{"compound": "VAl", "space_group": "Cmmm", "method": "r2SCAN+SOC", "computed E_gap [eV]": 0.00}
{"compound": "In2AlGaP2Sb2", "space_group": "Cm", "system": "-2.4% biaxial strain in the (010) plane, other dimensions held", "method": "hybrid DFT (HSE06)", "computed E_gap [eV]": 1.28}
{"compound": "Au2Ga2S3Se", "space_group": "C2", "system": "on the lattice of Ag2Ga2S3Se", "method": "hybrid DFT (HSE06)", "computed E_gap [eV]": 2.08}
{"compound": "Ti2IrAg", "space_group": "P4/mmm", "system": "on the lattice of Sc2IrAg", "method": "HISS+SOC", "computed E_gap [eV]": 0.00}
{"compound": "KRb2InCl6", "space_group": "R-3", "method": "MGGAC", "computed E_gap [eV]": 5.12}
{"compound": "CuNbO3", "space_group": "C2/m", "system": "+3% biaxial strain in the (100) plane", "method": "hybrid DFT (HSE06)", "computed E_gap [eV]": 2.37, "experiment": "unstrained CuNbO3 (monoclinic, C2/m): band gap 2.0 eV"}
{"compound": "cuprite (dicopper oxide)", "system": "+1% biaxial strain in the (110) plane", "method": "hybrid DFT (HSE06)", "computed E_gap [eV]": 2.03, "experiment": "unstrained Cu2O (Pn-3m): band gap 2.0 eV (bulk)"}
{"compound": "KNaGe2H6", "space_group": "Pm", "method": "DFT (PBEsol)", "computed E_gap [eV]": 2.13}
{"compound": "HgP2", "space_group": "Pna21", "system": "-0.75% uniaxial strain along [001]", "method": "DD-PBE0+SOC", "computed E_gap [eV]": 1.60}
{"compound": "Rb2K3AuO2Te", "space_group": "Pmm2", "system": "on the lattice of Rb2K3AgO2Te", "method": "DFT (LDA)", "computed E_gap [eV]": 1.28}
{"compound": "ZnMg4Se2Te3", "space_group": "I-4m2", "method": "hybrid DFT (HSE06)", "computed E_gap [eV]": 2.50}
{"compound": "NaScS2", "space_group": "P-3m1", "method": "DFT (LDA)", "computed E_gap [eV]": 1.37}